First-principles data

- amine-functionalized monoclinic HfO<sub>2</sub>(001) bearing 3.8 bridging NH<sub>2</sub> and 3.8 bridging OH groups per square nanometer, reaction [C6H6N]* + MoO2Cl2 → Cl* + [C6H6N]MoO2Cl at a full inhibitor layer of aniline (bound by aniline + NH2* → C6H6N* + NH3; 3.8 per nm²), simulation cell cross-section 1.06 nm²: r2SCAN+rVV10 (remark: not checked against measurements; an unconfirmed saddle; the slab has a lower form) apparent barrier (transition state vs. separated reactants) 0.39 eV, activation barrier from the adsorbed state 1.00 eV
- clean copper (111) surface, reaction Si(OH)(OtBu)3 → Si(OtBu)3* + OH* (Si(OH)(OtBu)3 = tris(tert-butoxy)(hydroxy)silane), simulation cell cross-section 1.48 nm²: optB88-vdW//r2SCAN+rVV10 (remark: r2SCAN+rVV10 missed its lab check on barriers) activation barrier from the adsorbed state 1.68 eV, apparent barrier (transition state vs. separated reactants) 0.46 eV